Calculated properties

TASK gives substitutional N on an O site with added H near the amorphous SiO2/amorphous InGaZnO4 interface (1.1 Å into the amorphous InGaZnO4 from interface 2) (remark: one site in one model; a metastable level in HSE06; the passivant doesn't stay bonded at the defect; the defect moves or rebonds away from this site; includes a wider rearrangement of the stack; an unsure charge correction; its depth differs with its charge; the same calculation in HSE06 missed its lab check) a Fermi level above the amorphous InGaZnO4 VBM at which charge states +5 and +4 have equal formation energy of 1.45 eV.
r2SCAN predicts that a free-standing [110] nanowire (d = 0.56 nm) of tetragonal zirconium trialuminide (space group I4/mmm, tetragonal) (D023 structure, 8 atoms per repeat, as Al6Zr2) (remark: partly reconstructed from the ideal cut; magnetic here, unlike the bulk, perhaps spuriously) has an average bond length change upon relaxation from the ideal cut of -1.2 % and a maximum wire width measured from nucleus to nucleus of 3.9 Å.
ωB97M-V/SMD//B3LYP-D4 predicts that the NH3-assisted hydrolysis of the Si–Si bond in the silicon cluster model Si(SiH3)2F-SiH3 in aqueous solution (3 further explicit waters, etchant at 1 mol/L, associative path) (remark: this method missed its lab check) has a reactant-complex free energy at 25 °C, referenced to the free reactants of 19.2 kJ mol⁻¹, a Gibbs free energy of the first transition state (Si-O bond formation and H transfer) relative to the separated reactants at 25 °C of 28.9 kJ mol⁻¹, a Gibbs free energy of the first intermediate (adduct) relative to the separated reactants at 25 °C of 19.2 kJ mol⁻¹, a relative Gibbs energy of TS2 (Si-Si cleavage, 25 °C, separated reactants = 0) of 45.7 kJ mol⁻¹, a Gibbs free energy of the second intermediate (bond cleaved, new group on the central atom) relative to the separated reactants at 25 °C of 44.5 kJ mol⁻¹ and a product-complex free energy at 25 °C, referenced to the free reactants of -82.3 kJ mol⁻¹.
r2SCAN predicts that an O atom (bonded to 2 Ga and 1 Zn; 3.74 Å from the defect) at an O vacancy holding two H (charge +2; as one H on metal and a hydroxyl; the missing O was bonded to 1 In, 2 Ga and 1 Zn; nearest metals Ga at 1.8 Å, Ga at 2.3 Å, In at 2.4 Å, Zn at 2.8 Å and Ga at 3.4 Å) in amorphous oxide with a metal composition of In:Ga:Zn = 2:3:1 (remark: not checked against measurements; a learned potential made the glass; without the cell's charged background, about 0.2 eV higher per unit of positive charge; with the core hole its sign may differ) has an O 1s binding energy shift in the initial-state approximation, relative to the O mean in the pristine film of 0.31 eV and an O 1s BE shift (initial state only, same atom, defective minus pristine) of 0.46 eV.
r²SCAN+rVV10 predicts that a gain peak (mostly the symmetric stretch of H bonded to B and Ge) in the infrared difference spectrum (after less before, reacting groups only, field normal to the surface, 20 cm-1 line width) of the step B2H6(g) → BH3* + BH3(g) (at two bonded surface atoms (bare Ge and bare Ge)) on H/Ge(110) (H-capped everywhere but the reacting site) (1.4 nm² cell) (remark: not checked against measurements; the product may have lower forms) has an increase in IIR per cell, reported as one line of the same peak amplitude of 2.5 km/mol.
HSE06 gives an added Cl atom (bonded to 1 Si at 2.04 Å; 1.3 Å into the amorphous SiO2 from the Si/SiO2 interface at the channel's lower face) at a Si dangling bond (backed by two Si and one O) with added Cl (charge 0; 0.4 Å into the amorphous SiO2 from the Si/SiO2 interface at the channel's lower face) in a stack of HfO2/SiO2/Si(001) stack with La doping in the dielectric (remark: one small model of the interface) a q_Cl (IAO, ground state) of -0.28 e.
rev-vdW-DF2 gives the band of the bend of SiH bonded to four Mo (the lower in wavenumber of 2 such; one mode per cell) at the reacting site before the step SiH2* → SiH* + H* (earlier: SiH4 dissociates at its bond to H, then the fragment gives H to the face) on pristine Mo(110) (1.1 nm² cell) (remark: not checked against measurements) an out-of-plane IR intensity per cell of 0.0 km/mol.
ωB97M-V with measured sublimation enthalpies and rev-vdW-DF2's formation energy of the solid predicts that the reaction TiI4(g) + 2 SiCl4(g) + 6 H2(g) → TiSi2(s) + 8 HCl(g) + 4 HI(g) (remark: this method missed its lab check) has a 298 K reaction enthalpy of 7.46 eV.
DD-PBE0 on HSE06 geometries gives the (Y_Zr–C_O) defect complex in baddeleyite (zirconium(IV) oxide) (charge +2, spin 1/2, on the O site with 3 Zr at a mean 2.09 Å, about C1 symmetry, nucleus: Zr with 6 O at 2.04 to 2.32 Å and 1 C at 2.54 Å, 2.54 Å from the atom with the most spin) (remark: the sign means little, as η is near 1) a ⁹¹Zr nuclear quadrupole coupling constant (NQCC) of 40.3 MHz.
ωB97M-V/SMD//B3LYP-D4 gives Ta–O bond cleavage in TaO(OH)2-OTaO(OH)2 (a cluster model of Ta2O5) by OH⁻ in aqueous solution (no further explicit waters, etchant at 1 mol/L, hydrolysis) (remark: this method missed its lab check; includes the metal's uptake of water; the metal may hold too few waters; with so few waters the separated reactants lie too high, so the etchant seems too reactive; forms with a further bridge, which can be much lower, were left out) an electronic complexation energy (reactant complex minus separated reactants) of -167.1 kJ mol⁻¹, an Eel(TS) − ΣE_el(isolated reactants) for Ta–O cleavage of -109.6 kJ mol⁻¹ and an E_elec(PC) rel. to isolated reactants of -105.3 kJ mol⁻¹.
LC-ωPBE-D3(BJ)/SMD//B3LYP-D4 predicts that Si–Si oxidation by HO2⁻(aq) in silicon modeled as the Si(OH)3-SiH(SiH3)2 cluster (3 further explicit waters, etchant at 1 mol/L, multistep oxidation) (remark: this method missed its lab check) has a reactant-complex free energy at 25 °C, referenced to the free reactants of -17.7 kJ mol⁻¹, a Gibbs free energy of the first transition state (Si-O bond formation) relative to the separated reactants at 25 °C of 23.7 kJ mol⁻¹, a ΔGIM relative to the sum of the isolated reactants (adduct intermediate, T = 25 °C) of 6.6 kJ mol⁻¹, a Gibbs free energy of TS2 (Si–O formation, Si–Si and O–O cleavage, H transfer) relative to the separated reactants at 25 °C of 43.0 kJ mol⁻¹ and a product-complex free energy at 25 °C, referenced to the free reactants of -528.0 kJ mol⁻¹.
harmonic transition-state theory on RPBE//rev-vdW-DF2 gives the reaction Al(acac)(CH3)* → Al(CH3)* + acac* on Al-terminated Ni2Al3(10-11) (acac: acetylacetonate) (remark: the barrier may be too low, as DFT didn't follow the whole path; DFT didn't follow the whole path) a log10(k1/s⁻¹), forward step, T = 200 °C of 4.7, a log10(k1/s⁻¹), forward step, T = 300 °C of 6.2, a log10(k1/s⁻¹), forward step, T = 400 °C of 7.4 and a log10 of the reverse rate coefficient in s⁻¹ per surface site at 300 °C, for unit coverages of the reacting species of 6.9.
HSE06 on r²SCAN geometries predicts that an O atom (bonded to 4 In at 2.12 to 2.36 Å) in amorphous oxide with a metal composition of In:Ga:Zn = 3:1:1 (defect-free, quenched sample 5) (remark: such values missed their lab check; a learned potential made the glass) has a ¹⁷O QCC (C_Q) of 3.44 MHz.
PBEsol ΔSCF on r²SCAN+rVV10 geometries predicts that a C atom (in C10H10LaO3; bonded to H and 2 C; C-C 1.38 to 1.49 Å) of the adsorbed product of the step O-La(C5H5)2* + O3 → O-La(C5H5)(C5H5O3)* (earlier: LaCp3 binds at O-H and loses Cp as CpH) on hydroxylated α-cristobalite SiO2(101) (single silanols, 4.9 OH/nm²) (coverage 0.61 per nm²) (remark: its lab check passed, but had no case like this; the product may have lower forms; less sure, as electrons probably drifted into a level that the hole pulls down) has a BE(C 1s) relative to E_vac of the surface prior to adsorption (single-line experimental calibration) of 288.73 eV.
r2SCAN gives an O atom (bonded to 3 Ga at 1.82 to 2.15 Å) in Ga2O3 in the amorphous phase (defect-free, quenched sample 7) (remark: such values missed their lab check; a learned potential made the glass) a ¹⁷O QCC (C_Q) of 5.85 MHz and a quadrupole asymmetry parameter η of 0.71.
ωB97M-V//ωB97X-D3(BJ) gives gaseous Fe(CO)4(N2) (name: tetracarbonyl(dinitrogen)iron) (remark: not checked against measurements) a vertical detachment energy of the anion (weakly bound fragments) of 2.65 eV.